Mn8CoNiPt6 (space group Cmcm) | r2SCAN | formation energy -0.58 eV per atom
Cs₂LiAlAsP (space group C2/m) | r²SCAN+rVV10 | density 4.08 g/cm³ | energy above competing phases 1 meV/atom | cohesive energy 3.05 eV/atom
AlSbSiO₆ (space group P4₂nm) | HSE06 | computed least direct gap 4.64 eV
CuSc3O6 (space group Ia-3) | r2SCAN | magnetic moment 0.00 μB per atom
IrInSb (space group F4̄3m) | r2SCAN | density 11.02 g/cm³ | energy above competing phases 84 meV/atom | cohesive energy 4.30 eV/atom | states at Fermi level 0.44 per eV per atom
Zn₂PN₃ (space group Cmc2₁), (100) surface plane | r2SCAN | ionization energy 5.32 eV
spinel CuRh₂S₄ (space group Fd3̄m), (311) surface plane | r2SCAN | surface energy 0.93 J/m²
Ag₁₅Al₈RhB₈Se₃₂ (space group P4̄) | r²SCANh | formation energy -0.45 eV per atom
CsLa₂AgSe₄ (space group R3m) | r²SCAN+rVV10 | formation energy -1.77 eV per atom
RaBaTi₂Si₃O₁₂ (space group P2₁3) | r2SCAN | formation energy -3.23 eV per atom
YGa₃ (space group P6₃/mmc) | r2SCAN | mean surface energy of the equilibrium shape 1.04 J/m² | share of the equilibrium shape on its main form of face 38 % | flatness of the equilibrium shape 1 | elongation of the equilibrium shape 1.08 | sphericity of the equilibrium shape 0.96 | formation energy of a 5 nm particle -0.424 eV per atom
Na₂MgSiTe₄ (space group I4̄), (100) surface plane | r²SCAN+rVV10 | surface energy 0.38 J/m²
Sc2GeSe (space group I41/amd) | r2SCAN | shear modulus 55 GPa | Young's modulus 134 GPa
Th₅Ag₂Sb (space group I4/mcm), (114) surface plane | r²SCAN+rVV10 | surface energy 1.34 J/m²
BaBiSe₂F (space group P4/nmm) | optB86b-vdW | volume 27.0 Å³ per atom
Pd₄Ga₃Sb (space group P2₁) | r2SCAN | formation energy -0.50 eV per atom
LiTlBaMg(PO₄)₂(SO₄) (space group P3̄) | HSE06 | computed band gap 3.58 eV
Pt₃Sb (space group Pm3̄m), (110) surface plane | r2SCAN | surface energy 0.33 J/m²
V₄C₃N (space group Pm3̄m) | r2SCAN | density 5.93 g/cm³ | energy above competing phases 93 meV/atom | cohesive energy 6.49 eV/atom | states at Fermi level 0.40 per eV per atom
Hf₃Ta₂N₆ (space group P3̄m1), (0001) surface plane | r2SCAN | surface energy 0.04 J/m²
RbHf₉N₁₀ (space group P6̄m2) | r2SCAN | volume 12.4 Å³ per atom
orthorhombic La₂TiO₅ | r²SCAN+U | shear modulus 53 GPa | Young's modulus 138 GPa
Sr₂Pt₂Al (space group Immm) | r2SCAN | shear modulus 33 GPa | Young's modulus 84 GPa
simple hexagonal tin | r²SCAN+rVV10 | magnetic moment 0.00 μB per atom